DFT results

CaMgGeSiN4 (space group I-4), 1 + 1 superlattice / HSE06+BSE / n_BSE(589 nm) 2.344
ZrSnO4 (space group Cmmm, no. 65), 1:1 superlattice / HSE06+BSE / n_BSE(589 nm) 2.131
Zn2TaN3 (space group Cmc2_1, no. 36) / HSE06+BSE / n_BSE(589 nm) 2.666
SrCaF4 (space group P4/nmm, no. 129), 2:2 superlattice / HSE06+BSE / n_BSE(589 nm) 1.554